A nanosheet of MoSSe was studied in WC, where its lowest optical-branch frequency at the BZ center (negative for an imaginary mode) equals 205.1 cm^-1.
intermetallic Fe$_{3}$PdNi$_{2}$ (C2/m, #12) was studied in PET-OMat-S (machine-learned potential), where its lowest optical-branch frequency at the BZ center (negative for an imaginary mode) equals 82.79 cm^-1.
Within LDA, titanium tin sulfide (TiSnS$_{4}$) (P-3m1, #164) is found to have a lowest optical-branch frequency at the BZ center (negative for an imaginary mode) of 33.99 cm^-1.
sodium lithium carbide (NaLiC$_{2}$) (Imm2, #44) (+3% biaxial strain in the (010) plane) was studied in PW91, where its lowest optical-branch frequency at the BZ center (negative for an imaginary mode) equals 175.7 cm^-1.
Within GGA-PBEsol, magnesium arsenide (Mg$_{3}$As$_{2}$) (P-3m1, #164) (on the lattice of Mg3Sb2) is found to have a lowest optical-branch frequency at the BZ center (negative for an imaginary mode) of -51.74 cm^-1.
SnSi$_{2}$O$_{6}$ (C222, #21) was studied in GGA-PBE, where its lowest optical-branch frequency at the BZ center (negative for an imaginary mode) equals -79.02 cm^-1.
strontium lead hafnium oxide (SrPbHf$_{2}$O$_{6}$) (Pmm2, #25) was studied in MACE-MPA-0 (machine-learned potential), where its lowest optical-branch frequency at the BZ center (negative for an imaginary mode) equals -102.0 cm^-1.
Within GFN1-xTB (tight binding), Ge$_{2}$Si$_{3}$ (C2/m, #12) is found to have a lowest optical-branch frequency at the BZ center (negative for an imaginary mode) of 72.41 cm^-1.
Within SevenNet-0+D3(BJ) (machine-learned potential), scandium indium gallium oxide (Sc$_{2}$InGaO$_{6}$) (P-6m2, #187) is found to have a lowest optical-branch frequency at the BZ center (negative for an imaginary mode) of -126.8 cm^-1.
Within LDA, 2H-SiC (+2% biaxial strain in the (11-20) plane) is found to have a lowest optical-branch frequency at the BZ center (negative for an imaginary mode) of 263.4 cm^-1.
Within PET-MAD-S 1.6 (machine-learned potential), Sn2GePb (Pmm2) is found to have a lowest optical-branch frequency at the BZ center (negative for an imaginary mode) of 34.35 cm^-1.
wurtzite BAs (P6$_{3}$mc, #186) was studied in PET-OMat-S+D3(BJ) (machine-learned potential), where its lowest optical-branch frequency at the BZ center (negative for an imaginary mode) equals 122.4 cm^-1.
Within r²SCAN, antifluorite Rb2S (Fm-3m) (-3% biaxial strain in the (001) plane) is found to have a lowest optical-branch frequency at the BZ center (negative for an imaginary mode) of 80.90 cm^-1.
In4Se3S (P3m1) was studied in PBE+D3(BJ), where its lowest optical-branch frequency at the BZ center (negative for an imaginary mode) equals 20.74 cm^-1.
Within BLYP, a nanosheet of BiTeI (+2% biaxial strain in its plane) is found to have a lowest optical-branch frequency at the BZ center (negative for an imaginary mode) of 51.48 cm^-1.
Within GGA-PBE, rocksalt ScS (Fm-3m, #225) (+1.5% biaxial strain in the (110) plane) is found to have a lowest optical-branch frequency at the BZ center (negative for an imaginary mode) of 273.3 cm^-1.
intermetallic TaRh$_{2}$CuAl$_{8}$ (Cmmm, #65) was studied in MACE-MPA-0 (machine-learned potential), where its lowest optical-branch frequency at the BZ center (negative for an imaginary mode) equals 33.52 cm^-1.
Ti2V2CN (C2/m) was studied in PET-OMAD-S (machine-learned potential), where its lowest optical-branch frequency at the BZ center (negative for an imaginary mode) equals -253.2 cm^-1.
Cu$_{3}$TeS$_{3}$Cl (R3m, #160) was studied in GGA-PBE, where its lowest optical-branch frequency at the BZ center (negative for an imaginary mode) equals 54.13 cm^-1.
Within SevenNet-l3i5+D3(BJ) (machine-learned potential), lutetium scandium aluminum oxide (LuScAl$_{2}$O$_{6}$) (I-42m, #121) is found to have a lowest optical-branch frequency at the BZ center (negative for an imaginary mode) of -252.9 cm^-1.
Within PET-OMAD-S+D3(BJ) (machine-learned potential), tantalum vanadium oxide (TaVO$_{5}$) (Pmn2$_{1}$, #31) (+1.6% biaxial strain in the (010) plane, other dimensions held) is found to have a lowest optical-branch frequency at the BZ center (negative for an imaginary mode) of 29.37 cm^-1.
Within LDA, GeSi$_{11}$ (R3, #146) is found to have a lowest optical-branch frequency at the BZ center (negative for an imaginary mode) of 88.10 cm^-1.
Within GGA-PBE, SrHgPI (Pmm2, #25) is found to have a lowest optical-branch frequency at the BZ center (negative for an imaginary mode) of 37.76 cm^-1.
Within GGA-PBEsol, scandium gallium nitride (ScGaN$_{2}$) (P3m1, #156) is found to have a lowest optical-branch frequency at the BZ center (negative for an imaginary mode) of 146.0 cm^-1 and a one-third of the trace of the high-frequency dielectric tensor of 6.605.